When Na3NiCo2O6 in C2/m is calculated with DFT-r2SCAN, the density is 5.01 g/cm³, the energy above competing phases is 6 meV/atom and the cohesive energy is 4.38 eV/atom.
When Bi1 Ga1 In2 S6 in P2₁/m is calculated with r2SCAN+rVV10, the density is 4.99 g/cm³, the energy above competing phases is -3 meV/atom and the cohesive energy is 3.65 eV/atom.
We ran DFT-r2SCAN on Tc3Ge in P63/mmc and found that its density is 10.75 g/cm³, its cohesive energy is 5.60 eV/atom and its states at Fermi level is 1.15 per eV per atom.
When Mn3As2 in P-3m1 is calculated with r2SCAN+U, the density is 5.27 g/cm³.
When Fe3 Rh2 Y1 in P6/mmm is calculated with DFT-PBE, the density is 8.14 g/cm³, the energy above competing phases is 155 meV/atom, the cohesive energy is 5.28 eV/atom and the states at Fermi level is 1.15 per eV per atom.
We ran r2SCAN+U on B3 Cr1 O6 in P6₃/mmc and found that its density is 2.45 g/cm³ and its energy above competing phases is 79 meV/atom.
We ran r2SCAN+U on La2 Ni2 O5 in C2/c and found that its density is 6.88 g/cm³ and its energy above competing phases is 92 meV/atom.
We ran DFT-r2SCAN on Fe1 Lu6 Pb2 in P6̄2m and found that its density is 10.81 g/cm³, its energy above competing phases is 22 meV/atom and its cohesive energy is 4.37 eV/atom.
We ran DFT-PBE on Ge1 Hf1 Ru2 in Fm3̄m and found that its density is 12.27 g/cm³, its energy above competing phases is -59 meV/atom, its cohesive energy is 6.53 eV/atom and its states at Fermi level is 0.03 per eV per atom.
We ran r2SCAN+D4 on H8 I1 N4 P1 in P4/nbm and found that its density is 2.16 g/cm³ and its energy above competing phases is 5 meV/atom.
When Fe1 Mg2 Sb2 in I4̄2d is calculated with DFT-r2SCAN, the density is 4.21 g/cm³ and the cohesive energy is 2.78 eV/atom.
When SrZrF6 in Fm-3m is calculated with DFT-PBE, the density is 2.73 g/cm³, the energy above competing phases is -33 meV/atom and the cohesive energy is 5.70 eV/atom.
When Ag1 Mn2 O4 in Imma is calculated with r2SCAN+U, the density is 5.78 g/cm³ and the energy above competing phases is 72 meV/atom.
We ran DFT-r2SCAN on CdMnS2 in R3m and found that its density is 4.10 g/cm³, its energy above competing phases is 21 meV/atom and its cohesive energy is 3.50 eV/atom.
When Br1 Cl1 Pt1 in Cm is calculated with r2SCAN+rVV10, the density is 6.84 g/cm³ and the cohesive energy is 3.34 eV/atom.
We ran DFT-PBE on FeTi2O5 in Cmcm and found that its density is 4.11 g/cm³, its energy above competing phases is 48 meV/atom and its cohesive energy is 6.40 eV/atom.
We ran DFT-r2SCAN on tetragonal zirconia and found that its density is 6.04 g/cm³, its energy above competing phases is 27 meV/atom and its cohesive energy is 7.51 eV/atom. In the lab, it shows a density of 6.1 g/cm³ (tetragonal, high-temperature form). In the lab, ZrO2 (monoclinic, P21/c) shows a cohesive energy of 7.562 eV per atom (0 K).
We ran DFT-r2SCAN on PbTh2O4F2 in P-3m1 and found that its density is 9.27 g/cm³, its energy above competing phases is 55 meV/atom and its cohesive energy is 6.68 eV/atom.
When Bi1 Ca3 I3 in Pm3̄m is calculated with DFT-PBE, the density is 4.41 g/cm³, the energy above competing phases is 16 meV/atom and the cohesive energy is 3.11 eV/atom.
When Al1 Cl1 Se1 in P2₁/c is calculated with r2SCAN+rVV10, the density is 2.98 g/cm³, the energy above competing phases is 28 meV/atom and the cohesive energy is 3.94 eV/atom. Experimentally, Al1 Cl1 Se1 (monoclinic, P21/m) has a density of 2.43 g/cm³.
We ran DFT-r2SCAN on Ni1 P1 Ta2 in Pmn2₁ and found that its density is 13.13 g/cm³, its energy above competing phases is 24 meV/atom, its cohesive energy is 6.72 eV/atom and its states at Fermi level is 0.41 per eV per atom.
When F1 H3 O3 Sr2 in P2₁ is calculated with r2SCAN+rVV10, the density is 3.91 g/cm³ and the cohesive energy is 4.62 eV/atom.
When CoTe2O5 in P-421m is calculated with r2SCAN+U, the density is 4.61 g/cm³.
When Br6 Cs2 Cu1 In1 in Fm3̄m is calculated with DFT-r2SCAN, the density is 4.87 g/cm³, the energy above competing phases is 31 meV/atom and the cohesive energy is 2.89 eV/atom.
When Co2 Nb1 Sb2 Sc1 in P4̄m2 is calculated with DFT-PBE, the density is 7.63 g/cm³ and the cohesive energy is 5.04 eV/atom.
We ran DFT-PBE on KZnAs in P63/mmc and found that its density is 3.64 g/cm³, its energy above competing phases is -92 meV/atom and its cohesive energy is 2.13 eV/atom.
When Ge1 Mn2 Te3 in Pmn2₁ is calculated with r2SCAN+rVV10, the density is 5.44 g/cm³, the energy above competing phases is 26 meV/atom and the cohesive energy is 3.46 eV/atom.
When B8 Ta9 W2 in Immm is calculated with DFT-PBE, the density is 14.89 g/cm³, the energy above competing phases is 6 meV/atom, the cohesive energy is 8.07 eV/atom and the states at Fermi level is 0.25 per eV per atom.
We ran DFT-r2SCAN on B3 Ir2 W1 in R32 and found that its density is 15.55 g/cm³, its energy above competing phases is 151 meV/atom, its cohesive energy is 7.00 eV/atom and its states at Fermi level is 0.37 per eV per atom.
When Au3 La4 Pt11 in R3̄m is calculated with DFT-r2SCAN, the density is 15.49 g/cm³, the energy above competing phases is 22 meV/atom, the cohesive energy is 5.81 eV/atom and the states at Fermi level is 0.63 per eV per atom.
When AlSeCl7 in P3 is calculated with r2SCAN+rVV10, the density is 2.21 g/cm³, the energy above competing phases is 51 meV/atom and the cohesive energy is 2.80 eV/atom.
We ran DFT-r2SCAN on erbium chloride (ErCl₃) in C2/m and found that its density is 3.66 g/cm³ and its energy above competing phases is -502 meV/atom. Experimentally, it has a density of 3.77 g/cm³ (monoclinic, 298 K, X-ray density).